Computed values

Calculations on TiVGa5 [Pmc2_1, #26] (+2% biaxial strain in the (010) plane, other dimensions held) with r2SCAN yield a DOS near EF (about ±0.4 eV) of 0.453 states/eV per atom, an elastic strain energy of 11.09 meV/atom and an average in-plane stress (tensile positive) of 5.355 GPa.
With MS2, we obtain for PtNiSi4 [R-3m] a DOS near EF (about ±0.4 eV) of 0.267 states/eV per atom.
Calculations on WReS4 [P-3m1, #164] with r2SCAN (remark: doubtful) yield a DOS near EF (about ±0.4 eV) of 0.429 states/eV per atom.
With LDA, we obtain for Ta2SSe3 [R3m, #160] (remark: doubtful) a DOS near EF (about ±0.4 eV) of 0.629 states/eV per atom.
With LDA, we obtain for Ni2CuSn [P3m1, #156] (-3% biaxial strain in the (0001) plane) a DOS near EF (about ±0.4 eV) of 0.577 states/eV per atom.
With PBEsol, we obtain for parkerite-type Pd3Bi2Se2 (+3% biaxial strain in the (010) plane) a DOS near EF (about ±0.4 eV) of 0.329 states/eV per atom, an elastic strain energy of 10.48 meV/atom and an average in-plane stress (tensile positive) of 2.622 GPa.
With LDA, we obtain for Au2CuInSn4 [Pmn2_1, #31] (at 0.5 GPa) a DOS near EF (about ±0.4 eV) of 0.386 states/eV per atom.
With r2SCAN, we obtain for AuCu5Sn6 [P-3m1, #164] (+0.75% uniaxial strain along [0001]) a DOS near EF (about ±0.4 eV) of 0.308 states/eV per atom, an elastic strain energy of 0.373 meV/atom and a uniaxial stress σ (positive in tension) of 0.977 GPa.
Calculations on MoReS4 [P-3m1, #164] (at 2 GPa) with PBE+D3(BJ) (remark: doubtful) yield a DOS near EF (about ±0.4 eV) of 0.443 states/eV per atom.
Calculations on WMo7N8 [P-6m2, #187] (-1% uniaxial strain along [1-100]) with PBEsol (remark: doubtful: the average over energy may be far from the value at the Fermi level itself, and can even change the other way) yield a DOS near EF (about ±0.4 eV) of 0.391 states/eV per atom.
With RPBE, we obtain for La5Sn3 [P6_3/mcm, #193] a DOS near EF (about ±0.4 eV) of 1.084 states/eV per atom.
Calculations on V2TaMoS8 [P-6m2, #187] (+0.75% biaxial strain in the (0001) plane) with PBE+D3(BJ) yield a DOS near EF (about ±0.4 eV) of 0.400 states/eV per atom, a degree of spin polarisation around EF of -20.48 %, a largest atomic spin magnetic moment of 0.797 μ_B, an elastic strain energy of 1.361 meV/atom and an average in-plane stress (tensile positive) of 1.819 GPa.
With AM05, we obtain for RuMoWTiO8 [Pm, #6] a DOS near EF (about ±0.4 eV) of 0.427 states/eV per atom.
With PBE, we obtain for Ti8Al4CN3 [P-3m1, #164] (-0.75% biaxial strain in the (10-10) plane) a DOS near EF (about ±0.4 eV) of 0.446 states/eV per atom, an elastic strain energy of 1.695 meV/atom and an average in-plane stress (tensile positive) of -2.645 GPa.
With PBE, we obtain for TaWCrC [P-3m1, #164] (P-3m1 order with 0% unlike pairs) a DOS near EF (about ±0.4 eV) of 0.781 states/eV per atom.
Calculations on Hf4Ti2C3N3 [Pm] (+4.5% shear strain between [001] and [010]) with PBE yield a DOS near EF (about ±0.4 eV) of 0.270 states/eV per atom, an elastic strain energy of 13.22 meV/atom and a shear component of the stress tensor of 8.167 GPa.
Calculations on MnFe2Pd4Ni5 [Pmm2, #25] (-1.2% biaxial strain in the (100) plane) with r2SCAN yield a DOS near EF (about ±0.4 eV) of 0.551 states/eV per atom, a degree of spin polarisation around EF of -50.17 % and a largest atomic spin magnetic moment of 3.926 μ_B.
With SCAN, we obtain for CoIn3 [P4_2/mnm, #136] (-1.5% biaxial strain in the (001) plane) a DOS near EF (about ±0.4 eV) of 0.396 states/eV per atom.
With GFN1-xTB (tight binding), we obtain for Chevrel-phase LiMo6Se8 a DOS near EF (about ±0.4 eV) of 0.676 states/eV per atom.
With PBEsol, we obtain for Hf2TiVO8 [C2/m, #12] (remark: doubtful) a DOS near EF (about ±0.4 eV) of 0.263 states/eV per atom and a degree of spin polarisation around EF of 96.55 %.
Calculations on HfMo5N6 [P-31m, #162] with r2SCAN+SOC yield a DOS near EF (about ±0.4 eV) of 0.465 states/eV per atom.
With PBE, we obtain for Nb5Si3 (pentaniobium trisilicide) [I4/mcm, #140] (+3% biaxial strain in the (001) plane) a DOS near EF (about ±0.4 eV) of 0.460 states/eV per atom.
Calculations on PbSi5Ge6 [Pmm2, #25] with PBE (remark: doubtful) yield a DOS near EF (about ±0.4 eV) of 0.067 states/eV per atom.
Calculations on WMoP2I2 [Pmc21] (-1.5% biaxial strain in the (010) plane) with r2SCAN+D3(BJ) yield a DOS near EF (about ±0.4 eV) of 0.563 states/eV per atom, an elastic strain energy of 6.746 meV/atom and an average in-plane stress (tensile positive) of -3.017 GPa.